First-principles data

* Cu (copper), neutral C(i) defect, 27-atom host supercell, chemical potentials taken from the elemental phases: PBE+D3 (remark: doubtful: it includes the strain energy of another functional's geometry) formation energy E_f 2.90 eV
* Hf2CO (R-3m, No. 166), neutral C(i) defect, 28-atom host supercell, chemical potentials taken from the elemental phases: GGA-PBE (remark: doubtful: it includes the strain energy of another functional's geometry) formation energy E_f 0.42 eV
* MgAg2Al (Fm-3m), neutral Ag-on-Mg antisite, 32-atom cell, from the pure elements: GGA-PBE (remark: doubtful) formation energy E_f 0.41 eV
* Hf2TiZrC2N2 (P4/mmm, No. 123), neutral v(Hf) defect, 32-atom host supercell, chemical potentials taken from the elemental phases: r2SCAN+SOC (remark: doubtful: it includes the strain energy of another functional's geometry) formation energy E_f 6.48 eV
* Bi2LiKO6 (R3, No. 146), neutral Li(i) defect, 30-atom host supercell, chemical potentials taken from the elemental phases: PET-OMat-S (machine-learned potential) formation energy E_f -3.24 eV
* Sn4SSeTe2 (P2/m, No. 10), neutral S(Te) defect (site 1 of 2), (001) biaxial strain ε = -1.5% (indexed on the ordered crystal's axes), 32 atoms per cell, elemental reference states: LDA formation energy E_f -0.32 eV
* Al2InGa9N12 (Cm), neutral Al-on-Ga antisite (site 4 of 6), 24-atom cell, from the pure elements: PBE+D3(BJ) (remark: doubtful: it includes the strain energy of another functional's geometry) formation energy E_f -1.83 eV
* Bi3SbTe6, neutral Te(Bi) defect (site 1 of 3) in a sheet, 20-atom host supercell, chemical potentials taken from the elemental phases: PET-OMat-S (machine-learned potential) formation energy E_f 1.08 eV
* TaWCo6 (P-6m2), neutral N interstitial, 24-atom cell, from the pure elements: GGA-PBEsol formation energy E_f 0.31 eV
* HfZrN2 (I41/amd), neutral N vacancy, 32-atom cell, from the pure elements: GGA-PBE (remark: doubtful: it includes the strain energy of another functional's geometry) formation energy E_f 3.30 eV
* HfZrSe2Te2 (P2/m), neutral Zr-on-Hf antisite, 24-atom cell, from the pure elements: optB88-vdW (remark: doubtful: it includes the strain energy of another functional's geometry) formation energy E_f 0.01 eV
* Ga4AlAs5 (R3m), neutral Ga vacancy (site 4 of 4), 40-atom cell, from the pure elements: SevenNet-l3i5 (machine-learned potential) formation energy E_f 2.14 eV
* Na2H (P-3m1, No. 164), neutral v(Na) defect, supercell size: 27 atoms, chemical potential limit: H-rich: PET-OMAD-S (machine-learned potential) formation energy E_f 0.17 eV
* AlB2-type yttrium diboride, neutral v(Y) defect, supercell size: 24 atoms, chemical potential limit: Y-rich: TPSS (remark: doubtful: it includes the strain energy of another functional's geometry) formation energy E_f 4.85 eV
* ZnMgO2 (Pmc21, No. 26), neutral v(Mg) defect, 32-atom host supercell, chemical potentials taken from the elemental phases: GGA-PBE formation energy E_f 8.11 eV
* Sn5Ge11 (Pmm2), neutral Sn vacancy (site 2 of 3), 32-atom cell, Sn-rich: GGA-PBE (remark: doubtful: it includes the strain energy of another functional's geometry) formation energy E_f 1.39 eV